- Sc2FeRu4RhB2 (P4/mbm): DFT (r2SCAN) plasma frequency 2.98 eV, RMS Fermi velocity 2.57 ×10⁵ m/s, interconnect figure of merit ρλ 15.5 ×10⁻¹⁶ Ω m², minimum plasma energy ħω_p 1.82 eV, highest plasma frequency ω_p in any direction 4.47 eV, resistivity–mean free path product along the best axis 7.43 ×10⁻¹⁶ Ω m²